Computed values

- PbB2S2OF2 (space group Cm): r2SCAN+rVV10 mean O–neighbor distance (2 nearest neighbors) 1.442 angstrom, mean S–neighbor distance (2 nearest neighbors) 1.960 angstrom
- CaRu2S4O2 (space group C2): DFT (PBEsol) mean O–neighbor distance (2 nearest neighbors) 1.980 angstrom, mean S–neighbor distance (2 nearest neighbors) 2.324 angstrom